Simulation summary

crystal	symmetry	case	functional	remark	result	experiment
tetragonal AlVO4	P-42_1m, #113	at 12 GPa	PBEsol	-	lattice parameter a 4.477 Å; c 5.381 Å; calculated density 4.369 g/cc; ⟨dNN⟩ 1.782 Å; smallest first-neighbour distance of aluminum 1.781 Å; largest Al–ligand distance in the first coordination shell 1.781 Å	-
monoclinic SbTaF8	P2/m, #10	-	SevenNet-0+D3(BJ) (machine-learned potential)	-	mean atomic volume 14.8 Å^3/atom	-
ferroelectric LiTaO3	-	+1.5% uniaxial strain along [11-20], other dimensions held	PET-MAD-S 1.6+D3(BJ) (machine-learned potential)	-	min. optical phonon freq. at Γ (imag. as negative) 142.3 cm^-1	-
tetragonal NbP	I4_1md, #109	+1.5% uniaxial strain along [001]	PBE	-	mean atomic volume 16.1 Å^3/atom	-
In2AlP2As	Imm2	-	MACE-MPA-0 (machine-learned potential)	-	E_f -0.35 eV/atom	-
monoclinic ordered PdNiGe0.5Si1.5	Pm, #6	-1.2% biaxial strain in the (010) plane	r²SCAN	-	near-Fermi-level density of states (DOS, window half-width ≈ 0.2 eV) 0.253 states/eV per atom	-
monoclinic HfMoO5	Pm, #6	-1.5% uniaxial strain along [100]	PBE	-	largest Mo–ligand distance in the first coordination shell 2.159 Å; mean ε_trans 0.430 %	-
trigonal ordered In0.25Ga0.25Al0.5Sb	P3m1, #156	P3m1 order with 30% unlike pairs	PBEsol	-	energy difference ΔE with respect to the P3m1 arrangement having 20% dissimilar-atom pairs -0.475 meV per atom	-
NaAuO2	C2/m	-	r²SCAN	-	calculated density 7.866 g/cc; ⟨dNN⟩ 2.111 Å; lattice parameter a 6.534 Å; unit cell dimension b 3.021 Å; c 6.115 Å; conventional unit cell angle β 118.2 degrees	-
orthorhombic Si2CN4	Aea2, #41	-	HSE06@PBE	-	theoretical band-gap energy 5.74 eV	-
monoclinic PbHgZn2Te4	Cm, #8	-	PET-OMat-S (machine-learned potential)	-	bulk modulus B 23 GPa	-
InMnCl3	R3m	-	HSEsol	not the ground state	theoretical band-gap energy 3.60 eV	-
orthorhombic SnTe	Cmcm, #63	-1% uniaxial strain along [100]	LDA	-	theoretical band-gap energy 0.00 eV	unstrained SnTe (phase not stated): band gap = 0.3 eV (4 K, approximate)
trigonal ordered AlSe0.5S0.5	P3m1, #156	-0.8% biaxial strain in the (0001) plane	PBE+D3(BJ)	without LO-TO splitting	ω_max(Γ) 483 cm^-1	-
monoclinic CdMnSeTe	Cm, #8	-0.5% biaxial strain in the (001) plane	SevenNet-l3i5 (machine-learned potential)	-	E_strained − E_unstrained 0.289 meV per atom; average in-plane stress (tensile positive) -0.303 GPa	-
Cr4GaAlC2	P-6m2	-	PBEsol	-	lattice parameter a 2.821 Å; c 12.50 Å; calculated density 6.339 g/cc; ⟨dNN⟩ 2.114 Å	-